A freestanding sheet of HfAg<sub>2</sub>Cl<sub>6</sub> was studied in DFT (r2SCAN), where its E<sub>vac</sub> − E<sub>VBM</sub> equals 7.12 eV.
Within PET-OMAD-S (machine-learned potential), V<sub>Y</sub><sup>0</sup> in trigonal In<sub>3</sub>NiY<sub>3</sub>Si<sub>2</sub> [No. 157] (27-atom cell, from the pure elements) is found to have a formation energy of 2.95 eV.
Within DFT (r2SCAN), V<sub>N</sub><sup>0</sup> (site 2 of 4) in triclinic Zr<sub>5</sub>Hf<sub>3</sub>N<sub>8</sub> [No. 2] (32-atom cell, from the pure elements) (remark: doubtful) is found to have a formation energy of 3.53 eV.
The (100) face of monoclinic PdBaO<sub>3</sub> [No. 12] (14.6 Å film) was studied in DFT (r2SCAN), where its E<sub>vac</sub> − E<sub>VBM</sub> equals 4.00 eV.
Within WC, the (10-10) face of hexagonal Ag<sub>3</sub>Au<sub>2</sub>Y<sub>3</sub> [No. 189] (12.8 Å film) is found to have an E<sub>vac</sub> − E<sub>F</sub> of 3.02 eV.
The (110) face of orthorhombic NiLaGe<sub>2</sub> [No. 62] (9.0 Å film) was studied in vdW-DF3-opt2, where its calculated band gap E<sub>g</sub> equals 0.00 eV.
monoclinic Zn<sub>4</sub>Hg<sub>2</sub>Cd<sub>2</sub>Se<sub>5</sub>S<sub>3</sub> [No. 6] was studied in Stillinger-Weber (force field), where its B<sub>0</sub> equals 67 GPa.
Cd<sub>Ag</sub> in tetragonal AgPtSr<sub>4</sub> [No. 123] (1 in 4) was studied in DFT-PBEsol, where its DOS within ~0.4 eV of E<sub>F</sub> equals 0.708 states/eV per atom.
Within LDA (VWN), the (100) face of tetragonal InAgAu<sub>2</sub> [No. 119] (10.2 Å film) (remark: doubtful: it includes the strain energy of another functional's geometry) is found to have a surface energy γ of 1.20 J m-2.
Within DFT-PBEsol, CaIn2PbBr6 [R3] is found to have an average volume per atom of 35.5 Å^3/atom.
In2AlNP2 [Imm2] was studied in LAK, where its direction-averaged hole mass m<sub>h</sub> (harmonic mean) equals 0.270 m0.
Sc<sub>Nb</sub> (site 3 of 3) in monoclinic WNb<sub>3</sub>S<sub>8</sub> [No. 8] (1 in 12) was studied in rev-vdW-DF2, where its DOS within ~0.4 eV of E<sub>F</sub> equals 0.508 states/eV per atom.
Within DFT (r2SCAN), Zr<sub>V</sub> in tetragonal Mo<sub>6</sub>VTi [No. 123] (1 in 4) is found to have a DOS within ~0.4 eV of E<sub>F</sub> of 0.666 states/eV per atom.
hexagonal In<sub>3</sub>AgRh<sub>2</sub>La<sub>3</sub> [No. 189] was studied in PET-MAD-S 1.6 (machine-learned potential), where its minimum optical phonon frequency ω<sub>min</sub> at the Γ point (imaginary modes negative) equals 51.98 cm⁻¹.
V<sub>N</sub><sup>0</sup> (site 4 of 5) in monoclinic Al<sub>5</sub>GaN<sub>5</sub>P [No. 8] (36-atom cell) was studied in DD-r²SCANH (remark: doubtful: a hybrid seldom loses a moment, so this one has probably kept a false state from its start), where its calculated largest energy gap near the Fermi level equals 0.583 eV, its calculated gap between the highest occupied and lowest unoccupied levels equals 0.000 eV, its total magnetic moment per cell equals 0.000 Bohr magnetons and its maximum local spin moment equals 0.000 Bohr magnetons.
Within DFT-PBEsol, Zr substituting for Ru in B20 RuGe [P213] (1 in 16) (remark: doubtful: the moment doesn't fit the electron count, so bands are partly filled on this k-mesh) is found to have a total magnetic moment per cell of 0.641 Bohr magnetons and a maximum local spin moment of 0.065 Bohr magnetons.